First-principles data

Task: estimate the RPBE result for Te diffusion along the Σ9 (221)[1-10] symmetric tilt grain boundary in fcc Ag (remark: the same calculation in r2SCAN missed its lab check; may depend on the cell's width).
Answer: migration barrier of the Te interstitial or interstitialcy (along [1-10]) 0.39 eV and migration barrier of the Te interstitial or interstitialcy (along [11-4]) 0.52 eV